{"formula": "Ga3WTi4", "sg": "P4/mmm", "xc": "PBEsol", "lowest Γ-point phonon frequency excluding acoustic modes (imaginary reported as negative) [1/cm]": 96.91}
{"formula": "Ba3Sc2ZrSO8", "sg": "C2/m", "xc": "MACE-MPA-0 (machine-learned potential)", "Debye temperature from elastic constants [K]": 418.7}
{"formula": "CsPdCl3", "sg": "C2/m", "case": "on the lattice of CsPdBr3", "xc": "LDA", "calculated direct gap Eg,dir [eV]": 1.509}
{"formula": "CdS", "sg": "Pmmn", "xc": "r2SCAN", "a [Å]": 4.187, "unit-cell parameter b [Å]": 12.89, "c-axis lattice parameter [Å]": 6.161, "density [g/cm3]": 4.329, "average nearest-neighbor distance [Å]": 2.527, "expt.": "CdS (P63mc): density = 4.87 g/cm³"}
{"formula": "InPd5", "sg": "P-6m2", "case": "using the Ag5In cell parameters", "xc": "PBEsol", "N(E) within ~0.2 eV of EF [states/eV per atom]": 1.790, "direction-averaged Drude plasma frequency [eV]": 3.995, "intraband plasma frequency ωp (E ∥ ab) [eV]": 4.278, "unscreened plasma frequency along c [eV]": 3.357, "orientation-averaged ρλ product [10⁻¹⁶ Ω m²]": 9.497, "in-plane ρλ product [10⁻¹⁶ Ω m²]": 7.949}
{"formula": "Hg2MgS3", "sg": "P3m1", "xc": "HSE06", "calculated direct gap Eg,dir [eV]": 1.032}
{"formula": "AlIn3N3Sb", "sg": "P3m1", "xc": "r2SCAN", "lowest Γ-point phonon frequency excluding acoustic modes (imaginary reported as negative) [1/cm]": 44.57}
{"formula": "TaPt2S5Te", "sg": "Cm", "xc": "HSE06+D3(BJ)", "E_f [eV/atom]": -0.6}
{"formula": "HgCdS2", "sg": "R3m", "case": "at a pressure of 1.5 GPa", "xc": "HSE06", "remark": "without LO-TO splitting", "highest phonon wavenumber at q = 0 (without LO–TO splitting) [1/cm]": 304}
{"formula": "Sn2PbSi5", "sg": "Cmm2", "xc": "LDA", "lowest Γ-point phonon frequency excluding acoustic modes (imaginary reported as negative) [1/cm]": 50.46}
{"formula": "Sb4O7", "sg": "P-1", "xc": "LDA", "volume per atom [A^3/atom]": 14}
{"formula": "In4BSb5", "sg": "Imm2", "xc": "HSE03", "volume per atom [A^3/atom]": 31}
{"formula": "SnCuF6", "sg": "P-1", "case": "uniaxially strained by -3% along [010]", "xc": "CHGNet 0.3.0 (machine-learned potential)", "lowest Γ-point phonon frequency excluding acoustic modes (imaginary reported as negative) [1/cm]": 81.09}
{"formula": "PdZr2Sb3", "sg": "P-4m2", "xc": "r2SCAN", "lowest Γ-point phonon frequency excluding acoustic modes (imaginary reported as negative) [1/cm]": 60.68}
{"formula": "In2S2Se", "sg": "I41md", "xc": "r²SCAN+D3(BJ)", "E_f [eV/atom]": -0.7}
{"formula": "Ir2Ti2La", "sg": "I4/mmm", "xc": "HSE06", "volume per atom [A^3/atom]": 20}
{"formula": "NiAs-type TiSe", "case": "ε_biax = +2% in the (11-20) plane", "xc": "PBEsol", "remark": "without LO-TO splitting", "highest phonon wavenumber at q = 0 (without LO–TO splitting) [1/cm]": 258}
{"formula": "InAg2Cu", "sg": "I4/mmm", "xc": "MACE-MPA-0 (machine-learned potential)", "E_f [eV/atom]": 0.0}
{"formula": "TaGeAs", "sg": "I4mm", "xc": "r2SCAN", "volume per atom [A^3/atom]": 16}
{"formula": "Y3PdCd2", "sg": "P4/mmm", "xc": "PET-OMat-S (machine-learned potential)", "volume per atom [A^3/atom]": 25}
{"formula": "GaAl3BP5", "sg": "R3m", "xc": "SevenNet-l3i5 (machine-learned potential)", "E_f [eV/atom]": -0.4}
{"formula": "HfCu3Se4", "sg": "P-43m", "xc": "PET-MAD-S 1.6 (machine-learned potential)", "Hill-averaged Poisson ratio": 0.260, "longitudinal acoustic velocity (polycrystalline average) [km/s]": 2.884, "shear sound speed (polycrystalline) [km/s]": 1.642, "Debye temperature from elastic constants [K]": 191.1}
{"formula": "CaTl2I4", "sg": "C2/m", "case": "-3.6% uniaxial strain along [010], other dimensions held", "xc": "GW (G0W0@r²SCAN)", "calculated direct gap Eg,dir [eV]": 4.202}
{"formula": "TiFeO3", "sg": "Amm2", "xc": "r2SCAN", "E_f [eV/atom]": -2.5, "expt.": "TiFeO3 (R-3): formation enthalpy = -1246.4 kJ/mol (298 K)"}